WC predicts that GaAl₃AsPSb₂ [No. 8] has a mean electron mass of 0.12 m_e.
r²SCAN+D3(BJ) predicts that substitutional As on the Se site (As(Se)) (site 2 of 4) in Hf₂SnS₂Se₄ [No. 156] (1 in every 16 substituted) (remark: doubtful: the moment doesn't fit the electron count, so bands are partly filled on this k-mesh) has a net spin moment of the cell of 0.556 μB and a largest spin moment on one atom of 0.140 μB.
HSE06 gives W2RuAl5 [P4/mmm] a density of states within about 0.4 eV of the Fermi level of 0.412 states/eV per atom.
HSE06 gives substitutional Ag on the Ni site (Ag(Ni)) in NiBiAsO₅ [No. 2] (1 in every 4 substituted) a lattice constant a of 5.306 Å, a lattice constant b of 6.927 Å, a lattice constant c of 6.900 Å, a mean distance from the doped site to its 6 nearest neighbours of 2.277 Å and a change in volume per atom of 3.724 %.
HSE06 predicts that the (001) surface of CaLa4N4 [I4/m] (10.5 Å film) has a calculated band gap of 0.0 eV.
PBEsol predicts that a ZrNb₂Mo(110) slab [No. 123] (film 6.8 angstroms in thickness) has a work function of 4.5 eV.
HSE12s gives h-TiAl₂ a density of states within about 0.4 eV of the Fermi level of 0.335 states/eV per atom.
r²SCAN+rVV10+SOC predicts that substitutional As on the Sn site (As(Sn)) (site 3 of 4) in NiAuSn₆ [No. 12] (1 in every 24 substituted) has a density of states within about 0.4 eV of the Fermi level of 0.446 states/eV per atom.
r2SCAN gives Cd substituting for Al in Sc3CoAl3Sn2 [P31m] (1 in 9) a density of states within about 0.4 eV of the Fermi level of 0.362 states/eV per atom.
SG4 predicts that Nb₅Se₄ [No. 87] has a density of states within about 0.4 eV of the Fermi level of 0.560 states/eV per atom.
r2SCAN predicts that LaAc [No. 123] has a density of states within about 0.4 eV of the Fermi level of 1.566 states/eV per atom, a shear modulus (Hill average) of 11.99 GPa, a Young's modulus (Hill average) of 30.59 GPa, a Poisson's ratio (Hill average) of 0.276, a longitudinal speed of sound in a polycrystal of 2.295 km/s and a transverse speed of sound in a polycrystal of 1.277 km/s.
PET-MAD-S 1.6+D3(BJ) (machine-learned potential) gives AuGaS₂ [No. 9] a bulk modulus of 36 GPa.
SCAN+rVV10 predicts that Mg₂Ga [No. 155] (remark: doubtful: it includes the strain energy of another functional's geometry) has an energy of formation of -0.1 eV/atom. When Mg2Ga (P-62c) is measured, the formation enthalpy is -35.1 kJ/mol (referred to solid Mg and solid Ga).
PBEsol+D3(BJ) gives substitutional Bi on the S site (Bi(S)) in Rb₃KS₂ [No. 115] (1 in every 8 substituted) (remark: doubtful: differences from other cells or methods may come from unequal k-meshes, smearings or other settings) a largest spin moment on one atom of 0.342 μB.
HSE06 gives Sr2SiGeH12 [R-3m] a calculated band gap of 2.1 eV.
r2SCAN predicts that the (001) surface of Sc3Se2S2 [C2/m] (19.1 Å film) has a mean distance to the nearest neighbour of 2.609 Å, a distance between the film's outermost nuclei of 17.89 Å and a shortest distance between two atoms of 2.503 Å.
HISS predicts that a MnCo₄Al₅(110) slab [No. 123] (film 8.0 angstroms in thickness) has a calculated band gap of 0.0 eV.
r²SCAN+D3(BJ) predicts that a sheet of Hf2TiSnS8 [C2/m] (2 layers) has a cleavage energy of 0.4 J/m2.
HISS predicts that the (311) surface of L12 TiIr3 [Pm-3m] (6.9 Å film) has a density of states within about 0.2 eV of the Fermi level of 0.503 states/eV per atom.
HISS predicts that BaSrBiCl [No. 8] has a hole mass (harmonic mean over directions) of 0.506 m_e.
HSE12+SOC predicts that a (001) film of AuAg4 (about 10 Å thick ({100} on the underlying cubic axes), with Pd for the outermost Ag) has a density of states within about 0.2 eV of the Fermi level of 0.273 states/eV per atom.
HISS predicts that Hf₃TiMn₃Ir [No. 47] (remark: doubtful: the cells may be in different spin or electronic states, so their differences needn't come from the stated change) has a density of states within about 0.4 eV of the Fermi level of 0.272 states/eV per atom, a spin polarisation near the Fermi level of -11.03 % and a largest spin moment on one atom of 1.246 μB.
PBEsol gives substitutional Li on the Ag site (Li(Ag)) (site 2 of 3) in Ag₅Cu₃ [No. 123] (1 in every 20 substituted) a density of states within about 0.4 eV of the Fermi level of 0.290 states/eV per atom.
BLYP gives the (001) surface of V3Cu2 [I4/mmm] (20.6 Å film) a density of states within about 0.2 eV of the Fermi level of 0.895 states/eV per atom.
r2SCAN gives PtPd₆Ag₂ [No. 12] a volume of 15 Å³/atom.
r2SCAN predicts that B8 AlP has an energy of formation of -0.4 eV/atom. Experiment gives AlP (F-43m) a formation enthalpy of -39.8 kcal/mol, or -0.863 eV/atom (298 K).
HSE06 gives Sn substituting for Ti (site 1 of 2) in Ti3C2O [C2/m] (1 in 18) a substitution energy of 6.4 eV.
r2SCAN predicts that a neutral Se vacancy (site 3 of 3) in Sc6BSe5 [C2/m] (36-atom cell) has a mean outward shift of the defect site's first shell of neighbours of -0.006 Å and a largest shift of a host atom of 0.040 Å.
r²SCAN+D3(BJ) gives Bi substituting for Se (next to 3 Hf) in HfZrSe2Te2 [P-3m1] (1 in 16) a lattice constant a of 3.874 Å, a lattice constant c of 26.05 Å, a mean distance from the doped site to its 3 nearest neighbours of 2.941 Å and a change in volume per atom of 0.086 %.
PBEsol gives ZnIn₈ [No. 139] (remark: doubtful) a density of states within about 0.2 eV of the Fermi level of 0.407 states/eV per atom.
SOGGA predicts that CdIrAl₂ [No. 63] has an energy of formation of -0.4 eV/atom.
HSE06 gives substitutional Cu on the Hg site (Cu(Hg)) in Ag₂HgSiSe₂Te₂ [No. 5] (1 in every 4 substituted) a calculated widest gap near the Fermi level of 0.847 eV and a calculated gap between filled and empty levels of 0.000 eV.